Calculated properties

compound	system	theory	remark	binding energy per area between adjacent layers [meV/Å²]	energy barrier for interlayer sliding [meV per unit cell]	sliding energy barrier per unit area [meV/Å²]	maximum interfacial shear stress between the sliding layers [MPa]
pair of identically oriented H-WTe2 monolayers gliding over each other from AbA BcB to AbA CaC stacking	anion positions in capital letters, lowest atomic plane first	rev-vdW-DF2	not checked against measurements; sensitive to the choice of valence shells	22.43	21.51	1.992	496